Computed values

calcium scandium sulfide CaScS₂ [P6₃/mmc, no. 194] | r2SCAN | formation energy per atom: -2.22 eV per atom
ZnAlPS [R3m, no. 160], +2% biaxial strain in the (10-10) plane, other dimensions held | PBE0-1/3 | calculated energy band gap: 4.15 eV
Cd₄Zn₂Se₃STe₂ [C2, no. 5] | HSE06 | volume: 28.2 Å3/atom
intermetallic TaCuAl₂ [P4/mmm, no. 123] | PET-OMAD-S (machine-learned potential) | elastic constant C44: 82.65 GPa | Hill-averaged Poisson ratio: 0.279 | speed of sound (longitudinal, polycrystalline): 5.361 km s⁻¹ | polycrystalline shear wave velocity: 2.971 km s⁻¹ | elastic-constant Debye temperature T_D: 403.2 K
ordered Ti₂Si₀.₅Sn₀.₅ [C2/m, no. 12], on the lattice of Ti4AlSn | HSE12s | calculated energy band gap: 0.00 eV
KInF₂Cl₂ [P4/mmm, no. 123] | TM | formation energy per atom: -2.15 eV per atom
MoGaOCl₄ [C2, no. 5] | rVV10 | volume: 22.9 Å3/atom
Ge₂BiSbSe₅ [Cm, no. 8] | HSE06 | conduction-band effective mass: 0.14 m₀
Pb₃SnS₂Se₂ [R3̄m, no. 166] | HSE06 | formation energy per atom: -0.53 eV per atom
Mg2CoZn2Cd [C2/m] | r2SCAN | average distance from the Cd site to its 12 nearest neighbors: 2.842 Å
In₅AlP₄Sb₂ [P3m1, no. 156], -1.5% uniaxial strain along [1-100] | SevenNet-l3i5 (machine-learned potential) | lowest zone-centre optic mode frequency (negative when imaginary): 20.52 cm-1
zirconium niobium tantalum germanide ZrNbTa₂Ge₂ [P4mm, no. 99] | HSE06 | density of states N(E) averaged over approximately E_F ± 0.2 eV: 0.311 states/eV per atom
ZnAl3 [P-6m2] | PET-OMAD-S (machine-learned potential) | lowest zone-centre optic mode frequency (negative when imaginary): 35.09 cm-1
Ba2BeN2 [I4/mmm], -1.5% uniaxial strain along [100] | MACE-MPA-0 (machine-learned potential) | volume: 20.4 Å3/atom
BeZn₄S₄Se [Imm2, no. 44] | r2SCAN | volume: 19.1 Å3/atom
zirconium manganese oxide Zr₃MnO [Pm3̄m, no. 221], -3% uniaxial strain along [110], other dimensions held | CHGNet 0.3.0 (machine-learned potential) | E(ε) − E(0): 6.948 meV per atom | uniaxial normal stress (compression negative): -4.127 GPa
La₂SSe₂ [Immm, no. 71] | mTASK (remark: doubtful) | hole effective mass (harmonic mean over directions): 0.507 m₀
HfPtSSe₃ [Pm, no. 6] | OFR2 | calculated minimum direct band gap: 0.676 eV
intermetallic ZnAu₂Al [P6₃/mmc, no. 194] | HSE06 | volume: 17.2 Å3/atom
CePdAs [P63/mmc] | HSE06 | volume: 21.7 Å3/atom
Co3SiAl2 [P4/mmm] | HSE12 (remark: doubtful) | Hill shear modulus: 111.0 GPa | isotropic Young's modulus in the Voigt–Reuss–Hill (VRH) scheme: 266.1 GPa | elastic constant C11: 289.4 GPa | elastic constant C12: 95.60 GPa | elastic constant C13: 80.20 GPa | elastic constant C33: 240.6 GPa
intermetallic BaIn₂Ga₂ [I4/mmm, no. 139], +3.6% biaxial strain in the (110) plane | PBEsol (remark: without LO-TO splitting) | maximum zone-center phonon frequency (no LO-TO splitting): 185 cm-1
Sc4P3N [Pm-3m] | HSE06 | Hill shear modulus: 83.62 GPa | isotropic Young's modulus in the Voigt–Reuss–Hill (VRH) scheme: 202.1 GPa | highest Gamma-point phonon wavenumber of the calculated cell: 387.6 cm-1 | Hill-averaged Poisson ratio: 0.208 | speed of sound (longitudinal, polycrystalline): 8.043 km s⁻¹ | polycrystalline shear wave velocity: 4.883 km s⁻¹
SnPbGe₇Si [Cm, no. 8] | LDA+SOC | density of states N(E) averaged over approximately E_F ± 0.4 eV: 0.097 states/eV per atom